At the ωB97M-V//ωB97X-D3(BJ) level, the gas-phase dissociative electron attachment e⁻ + nBuSH → CH3CH2CH2CH2S + H⁻ (parent molecule: 1-butanethiol) (remark: not checked against measurements) shows a thermochemical threshold energy at 0 K of 2.90 eV. At the PBE0-D3(BJ)//ωB97X-D3(BJ) level, the gas-phase dissociative ionization e⁻ + WSCl3 → WSCl2 + Cl⁺ + 2 e⁻ (remark: not checked against measurements; a ground state's spin is unsure) shows a thermochemical threshold energy at 0 K of 16.80 eV. According to CCSD(T)//ωB97X-D3(BJ), F atom elimination from AlFI upon gas-phase electron capture to leave the AlI⁻ anion (remark: not checked against measurements) has a thermochemical threshold energy at 0 K of 4.23 eV. According to PBE0-D3(BJ)//ωB97X-D3(BJ), the gas-phase dissociative ionization e⁻ + InMe(SMe) → InMe + SMe⁺ + 2 e⁻ (remark: not checked against measurements) has a thermochemical threshold energy at 0 K of 10.73 eV. According to PBE0-D3(BJ)//ωB97X-D3(BJ), the gas-phase dissociative ionization e⁻ + CF3CH=CHF → CF3CHCF⁺ (rearranged) + H + 2 e⁻ (parent molecule: (E)-1,3,3,3-tetrafluoropropene) has a thermochemical threshold energy at 0 K of 11.55 eV. At the PBE0-D3(BJ)//ωB97X-D3(BJ) level, the gas-phase dissociative ionization e⁻ + BMe3(PH3) → BMe3 + PH3⁺ + 2 e⁻ (remark: not checked against measurements) shows a thermochemical threshold energy at 0 K of 9.88 eV. At the B2GP-PLYP-D3(BJ)//ωB97X-D3(BJ) level, the gas-phase dissociative electron attachment e⁻ + WCl5(NHMe2) → WCl4(NHMe2)⁻ + Cl (remark: not checked against measurements) shows a thermochemical threshold energy at 0 K of 0.91 eV. According to PBE0-D3(BJ)//ωB97X-D3(BJ), Cl atom elimination from B2Cl4 upon gas-phase electron capture to leave the BCl2BCl⁻ anion (parent molecule: diboron tetrachloride) (remark: not checked against measurements; a ground state's spin is unsure) has a thermochemical threshold energy at 0 K of 3.26 eV. At the CCSD(T)//ωB97X-D3(BJ) level, the CF3⁺ + PH + 2e⁻ fragmentation channel of gas-phase PH(CF3) under electron impact (remark: not checked against measurements) shows a thermochemical threshold energy at 0 K of 11.85 eV. At the ωB97M-V//ωB97X-D3(BJ) level, the gas-phase dissociative electron attachment e⁻ + InMe2Ph → InMe2⁻ + Ph (remark: not checked against measurements) shows a thermochemical threshold energy at 0 K of 1.99 eV. According to r2SCAN-D4//ωB97X-D3(BJ), the gas-phase dissociative ionization e⁻ + SiCl2(NEt2) → SiCl2 + NEt2⁺ (rearranged) + 2 e⁻ (remark: not checked against measurements) has a thermochemical threshold energy at 0 K of 7.56 eV. According to B2GP-PLYP-D3(BJ)//ωB97X-D3(BJ), the gas-phase dissociative electron attachment e⁻ + Ga(EtCp)Me2 → Ga(EtCp)Me + CH3⁻ (remark: not checked against measurements) has a thermochemical threshold energy at 0 K of 3.16 eV. At the ωB97M-V//ωB97X-D3(BJ) level, the gas-phase ion-pair dissociation e⁻ + TiFCl2 → TiFCl⁺ + Cl⁻ + e⁻ (remark: not checked against measurements) shows a thermochemical threshold energy at 0 K of 9.00 eV. At the B2GP-PLYP-D3(BJ)//ωB97X-D3(BJ) level, the gas-phase dissociative ionization e⁻ + RuCpMe(CO)2 → RuCpMe(CO) + CO⁺ + 2 e⁻ (remark: not checked against measurements) shows a thermochemical threshold energy at 0 K of 16.36 eV. According to PBE0-D3(BJ)//ωB97X-D3(BJ), the gas-phase dissociative ionization e⁻ + WO2(OMe)2 → WO2(OMe)⁺ + OCH3 + 2 e⁻ (remark: not checked against measurements) has a thermochemical threshold energy at 0 K of 13.20 eV. According to B2GP-PLYP-D3(BJ)//ωB97X-D3(BJ), dissociative electron ionisation of an isolated SbOCl3 molecule giving neutral SbOCl2, Cl⁺ and 2 outgoing electrons (remark: not checked against measurements) has a thermochemical threshold energy at 0 K of 15.63 eV. According to ωB97M-V//ωB97X-D3(BJ), dissociative electron ionisation of an isolated AlClBr2 molecule giving neutral AlBr2, Cl⁺ and 2 outgoing electrons (remark: not checked against measurements) has a thermochemical threshold energy at 0 K of 17.92 eV. At the B2GP-PLYP-D3(BJ)//ωB97X-D3(BJ) level, the gas-phase dissociative ionization e⁻ + GeMe(OH)2 → Ge(OH)2 + CH3⁺ + 2 e⁻ (remark: not checked against measurements) shows a thermochemical threshold energy at 0 K of 10.73 eV. At the PBE0-D3(BJ)//ωB97X-D3(BJ) level, the gas-phase DEA channel TiCl3(OCH2CF3) + e⁻ → TiCl3⁻ + OCH2CF3 (remark: not checked against measurements) shows a thermochemical threshold energy at 0 K of 1.80 eV. According to B2GP-PLYP-D3(BJ)//ωB97X-D3(BJ), the gas-phase dissociative ionization e⁻ + GeCl2I2 → GeClI2 + Cl⁺ + 2 e⁻ (remark: not checked against measurements) has a thermochemical threshold energy at 0 K of 16.44 eV. At the PBE0-D3(BJ)//ωB97X-D3(BJ) level, the gas-phase ion-pair formation e⁻ + Nb(O)Me3 → NbMe3⁺ + O⁻ + e⁻ (remark: not checked against measurements) shows a thermochemical threshold energy at 0 K of 12.84 eV. According to ωB97M-V//ωB97X-D3(BJ), the gas-phase reaction of Mg(SH) with a free electron to produce Mg and the SH⁻ anion (remark: not checked against measurements) has a thermochemical threshold energy at 0 K of -0.44 eV. According to PBE0-D3(BJ)//ωB97X-D3(BJ), dissociative electron ionisation of an isolated GaF2Br molecule giving neutral GaFBr, F⁺ and 2 outgoing electrons (remark: not checked against measurements) has a thermochemical threshold energy at 0 K of 22.37 eV. According to r2SCAN-D4//ωB97X-D3(BJ), the gas-phase dissociative ionization e⁻ + AlH2(SMe) → AlH(SMe)⁺ + H + 2 e⁻ (remark: not checked against measurements) has a thermochemical threshold energy at 0 K of 10.44 eV. According to ωB97M-V//ωB97X-D3(BJ), the gas-phase dissociative ionization e⁻ + GeH2(iPr) → GeH2⁺ (as loosely held pieces) + iPr + 2 e⁻ (remark: not checked against measurements) has a thermochemical threshold energy at 0 K of 10.53 eV. At the ωB97M-V//ωB97X-D3(BJ) level, the gas-phase ion-pair formation e⁻ + BMe2(OH2) → BMe2⁻ + H2O⁺ + e⁻ (remark: not checked against measurements) shows a thermochemical threshold energy at 0 K of 12.61 eV. At the B2GP-PLYP-D3(BJ)//ωB97X-D3(BJ) level, the CO⁺ + AlCl3 + 2e⁻ fragmentation channel of gas-phase AlCl3(CO) under electron impact (remark: not checked against measurements) shows a thermochemical threshold energy at 0 K of 14.54 eV. At the PBE0-D3(BJ)//ωB97X-D3(BJ) level, the gas-phase DEA reaction OsO2Cl + e⁻ → OsOCl + O⁻ (remark: not checked against measurements; includes a large, rough spin-orbit shift) shows a thermochemical threshold energy at 0 K of 4.53 eV. According to ωB97M-V//ωB97X-D3(BJ), the gas-phase dissociative electron attachment e⁻ + AlCl2(NHMe) → AlCl2 + NHMe⁻ (remark: not checked against measurements) has a thermochemical threshold energy at 0 K of 3.93 eV. At the r2SCAN-D4//ωB97X-D3(BJ) level, dissociative electron ionisation of an isolated BFBr molecule giving neutral BBr, F⁺ and 2 outgoing electrons (remark: not checked against measurements) shows a thermochemical threshold energy at 0 K of 23.37 eV. According to r2SCAN-D4//ωB97X-D3(BJ), the fragmentation of gaseous GeH(CF3) into GeH and CF3⁻ upon electron capture (remark: not checked against measurements) has a thermochemical threshold energy at 0 K of 1.00 eV. At the CCSD(T)//ωB97X-D3(BJ) level, the gas-phase dissociative ionization e⁻ + NI3 → NI2 + I⁺ + 2 e⁻ (remark: not checked against measurements) shows a thermochemical threshold energy at 0 K of 11.23 eV.